Computed values

Compound & Symmetry & Functional & Result \\
\hline
C$_{13}$H$_{16}$AgBrN$_{2}$ & P$\bar{1}$ & r2SCAN+rVV10 & nearest neighbours (C–H) 1.07 Å; nearest neighbours (C–C) 1.35 Å; nearest neighbours (C–N) 1.35 Å; nearest neighbours (Ag–C) 2.08 Å; nearest neighbours (Ag–Br) 2.54 Å \\
Y$_{4}$SiBr$_{6}$ & Pbam & r2SCAN+rVV10 & nearest neighbours (Y–Si) 2.71 Å; nearest neighbours (Y–Br) 2.88 Å \\
SrCaNiSi & R3m & r2SCAN+rVV10 & nearest neighbours (Ni–Si) 2.34 Å; nearest neighbours (Ca–Ni) 3.00 Å; nearest neighbours (Sr–Si) 3.16 Å \\
Sr$_{4}$AuSb$_{2}$ & R$\bar{3}$m & r2SCAN+rVV10 & nearest neighbours (Sr–Au) 3.32 Å; nearest neighbours (Sr–Sb) 3.32 Å \\
YZrP & I4/mmm & r²SCAN & nearest neighbours (Zr–Zr) 2.84 Å; nearest neighbours (Zr–P) 2.85 Å; nearest neighbours (Y–P) 2.94 Å \\
LaPt$_{2}$In$_{2}$ & P2$_{1}$/m & r²SCAN & nearest neighbours (Pt–In) 2.74 Å; nearest neighbours (La–Pt) 2.88 Å \\
CrFeRh & I4mm & r²SCAN & nearest neighbours (Cr–Fe) 2.52 Å; nearest neighbours (Fe–Rh) 2.60 Å \\
HgMnAl$_{4}$Se$_{8}$ & P$\bar{4}$ & r2SCAN+rVV10 & nearest neighbours (Al–Se) 2.40 Å; nearest neighbours (Mn–Se) 2.55 Å; nearest neighbours (Hg–Se) 2.65 Å \\
Dy3NTe3 & P21/c & r2SCAN+rVV10 & nearest neighbours (Dy–N) 2.20 Å; nearest neighbours (Dy–Te) 3.00 Å \\
CsCl-type CsAu & - & r²SCAN & nearest neighbours (Cs–Au) 3.70 Å \\
CuMn(SeO$_{4}$)$_{2}$ & C2/m & r2SCAN+U & nearest neighbours (Se–O) 1.61 Å; nearest neighbours (Cu–O) 1.99 Å; nearest neighbours (Mn–O) 2.11 Å \\
Ba2BeP2 & Ibam & r2SCAN+rVV10 & nearest neighbours (Be–P) 2.33 Å; nearest neighbours (Ba–Be) 3.12 Å \\
Bi5Al3Br12 & R-3c & r2SCAN+rVV10 & nearest neighbours (Al–Br) 2.30 Å; nearest neighbours (Bi–Bi) 3.04 Å \\
RbBa3SbO6 & R-3c & r²SCAN & nearest neighbours (Sb–O) 2.04 Å; nearest neighbours (Rb–O) 2.74 Å; nearest neighbours (Ba–O) 2.76 Å \\
HgS & Pmmn & r2SCAN+rVV10 & nearest neighbours (Hg–S) 2.50 Å \\
manaksite (KNaMnSi$_{4}$O$_{10}$) & - & r2SCAN+U & nearest neighbours (Si–O) 1.58 Å; nearest neighbours (Mn–O) 2.08 Å; nearest neighbours (Na–O) 2.39 Å; nearest neighbours (K–O) 2.74 Å \\